First-principles data

Calculations on one Cl atom on free-standing graphene with one N_4V_2 centre (a divacancy whose 4 rim atoms are N) (at the transition state for passing through) with r2SCAN+rVV10 yield a separation from the middle plane of the host sheet of 0.01 Å, a Bader charge on Cl of 0.38 e, a m_Cl within the PAW augmentation sphere of 0.28 μB, a shortest distance between the guest Cl and the N atoms of the sheet of 1.94 Å, a maximum atomic displacement in the sheet of 0.92 Å and a membrane deformation energy of 1.30 eV.
With ωB97M-V//ωB97X-D3(BJ), we obtain for the reactant complex (RC) of the protolysis Al(OH)Cl2(g) + H2O(g) → Al(OH)2Cl(g) + HCl(g) (singlet) (remark: not checked against measurements) a relative enthalpy at 298 K (vs. separated reactants) of -106.2 kJ mol⁻¹.
With rev-vdW-DF2//r2SCAN+rVV10, we obtain for the etch step XeF2(g) → 2 F (each on 1 Ti) + Xe (near the surface, with no covalent bond to it) (XeF2 breaking its Xe-F bond) on TiN(100) at zero adsorbate coverage (1.16 nm² cell) (remark: not checked against measurements) an energy change from the separated reactants to the product of -7.34 eV.
Calculations on an O atom (bonded to 1 Ga and 3 Zn; 3.48 Å from the defect) at interstitial H (charge +1; as a hydroxyl; nearest metals Zn at 2.3 Å, Zn at 2.3 Å, Ga at 2.4 Å, Zn at 2.5 Å and Ga at 3.0 Å) in gallium zinc oxide (amorphous, 1 Ga per 1 Zn) with DFT-r2SCAN (remark: not checked against measurements; a learned potential made the glass; without the cell's charged background, about 0.2 eV higher per unit of positive charge; with the core hole its sign may differ) yield an initial-state O 1s core-level binding energy shift relative to the O average in the defect-free film of 0.11 eV and an O 1s binding energy shift without final-state effects, relative to the same atom in the absence of the defect of 0.19 eV.
Calculations on interphase-boundary diffusion of Nb along coincidence-matched Mo(110)/Ti-terminated TiN(111) (matched at 14:13 surface cells, rotated by 0.8°, TiN strained by 0.2% and -2.7%) with DFT-PBEsol (remark: the same calculation in r2SCAN missed its lab check; an idealized interface) yield a migration energy of the Nb–vacancy pair on Mo sites along [-111] of 1.35 eV and a migration energy of the Nb–vacancy pair on Mo sites along [1-12] of 1.35 eV.
With r2SCAN on PBEsol geometries, we obtain for randomly placed Ru atoms on Hf sites in HfN in Fm-3m (2.9 per 100 lattice sites, or 6% of the Hf sites) (remark: many defects may have changed form on relaxing) an approximate percentage of the projected density of states at EF on Hf atoms of 72 %, an approximate percentage of the projected density of states at EF on N atoms of 17 % and an approximate percentage of the projected density of states at EF on Ru atoms of 11 %.
With DFT-r2SCAN, we obtain for an interstitial O2 molecule in amorphous In-Ga-Zn oxide (In:Ga:Zn = 2:1:1) (at a site beside a void where it rests at charge 0 as a triplet O2 molecule, with O bonded to In at 2.56 Å, and O bonded to no metal) (remark: a learned potential made the glass; not checked against measurements, and a related check on crystals missed; one site in one model) an effective Hubbard correlation energy U of the defect of 0.17 eV.
With RPA@PBEsol//r2SCAN+rVV10, we obtain for the reaction O(surface) + 2 HCl(g) → 2 Cl(surface) + H2O(g) on initially clean α-Al2O3(1-102) surface with 0.8 O atoms per nm² each replaced by 2 Cl (1.22 nm² cell) (remark: not checked against measurements) a coverage-averaged reaction energy, 0 → this coverage of -0.91 eV.
Calculations on one Pd atom on free-standing monolayer 1H-MoS2 with two S vacancies, one in each face and as close as they can be, at 4% biaxial tension with r2SCAN+rVV10 (remark: not checked against measurements; assumes that the spin changes freely; leaving the opening costs more) yield an Eb for penetration through the sheet, from the landing site of 1.23 eV.
With rev-vdW-DF2, we obtain for the reaction Ru(cymene)(tmm)* → Ru(CH2C(CH)CH2)(cymene)* + H* on Ru(0001) precovered with 7.5 NH per nm² (1.59 nm² cell, cymene: p-cymene, tmm: trimethylenemethane) (remark: this method missed its lab check on clean surfaces' barriers; the layer has a lower arrangement that the search missed) an energy barrier for the surface reaction from the adsorbed initial state of 0.86 eV.
With harmonic transition-state theory on r2SCAN+rVV10//rev-vdW-DF2, we obtain for the reaction TiBr4* + H* → TiBr3* + HBr* on Al-terminated γ-TiAl(110) precovered with 8.8 H per nm² (1.37 nm² cell) (remark: the same calculation in rev-vdW-DF2 missed its lab check on clean surfaces' barriers; the energy of spin polarization is rev-vdW-DF2's; the layer rearranges into a higher form than its reference, and a lower one may exist; the path's real top is probably higher; only an estimate, as no saddle converged; the slab's lower magnetic state isn't used; may be too fast, as any rise to the separated fragments isn't counted) a log10 of the forward reaction rate per site in s⁻¹ at unit coverages and 200 °C of -15.8, a log10 of the forward reaction rate per site in s⁻¹ at unit coverages and 300 °C of -10.6 and a log10 of the forward reaction rate per site in s⁻¹ at unit coverages and 400 °C of -6.9.
With LAK ΔSCF on r2SCAN geometries, we obtain for an O atom (neighbours Zn at 1.86 Å (which has 4 O), Zn at 1.90 Å (4 O), In at 2.09 Å (6 O); 2.34 Å from the defect) at interstitial H (charge -1; as H on metal; nearest metals In at 1.9 Å, In at 2.0 Å, Zn at 2.5 Å, Zn at 2.8 Å and In at 3.0 Å) in indium zinc oxide (amorphous, 2 In per 1 Zn) (remark: not checked against measurements; a learned potential made the glass; usually not the lowest form at this charge; without the cell's charged background, about 0.2 eV higher per unit of positive charge) an O 1s core-level shift (CLS) from the mean O binding energy in the pristine film of -0.65 eV.
Calculations on amorphous SnO2 with one added Ru atom (charge 0, mean over cells' lowest sites) with PBEsol on r2SCAN geometries (remark: not checked against measurements; a learned potential made the glass; charge or spin leaves the guest in some cells) yield a solution energy relative to bulk Ru of -0.26 eV and a solution energy relative to a free Ru atom of -8.03 eV.
With PBEsol on HSE06 geometries, we obtain for Y on a lattice site in cubic diamond (carbon) (charge 0, spin 1/2, about Cs symmetry, nucleus: C with 4 C at 1.49 to 1.59 Å and 1 Y at 2.43 Å, 1.49 Å from the atom with the most spin, mean of 2 alike) a ¹³C Fermi contact term a of -9.19 MHz, an anisotropic ¹³C HFC A_aniso (A∥ = A_iso + 2A_aniso) of 1.31 MHz and an integrated spin magnetization in the atom's Voronoi volume of 0.006 electrons.
With r2SCAN+rVV10, we obtain for a single S adatom on clean InP(110) (remark: not checked against measurements; probably depends on the cell's size) an energy change on adsorbing an isolated atom on the surface (negative if bound) of -3.259 eV.
With DFT-r2SCAN, we obtain for a freestanding 0.42 nm (110) film of AuAl2 (purple plague) in Fm-3m (2 atomic layers) (remark: not checked against measurements) a formation energy per atom relative to the parent bulk crystal at 0 K of 0.667 eV/atom and an excess energy normalized by the nominal surface area at 0 K of 1.26 J m⁻².